DFT results

a mean-field microkinetic model on RPBE//rev-vdW-DF2 (worse than guessing on published processes) run on PtSi deposition on the Si-terminated (011) face of PtSi (indexed with b < a < c) by thermal ALD with successive exposures to Pt(CH3)2(CO)2, SiCl4 and H2, doses: 10 Pa for 2 s then 100 Pa for 10 s then 100 Pa for 10 s, with 5 s purges (remark: this model missed its lab check; growth from the precursor alone may be false; the model has no sink for the precursor's carbon, so any that stays limits growth; saturation is unsure, as dense layers rebuild the surface; unlimited, CVD-like growth from an endless supply of gas, off the film's composition, with solid C favoured) finished: net Pt growth per cycle (400 °C) = 1.6 atoms/nm², net Si growth per cycle (400 °C) = 0.00 atoms/nm²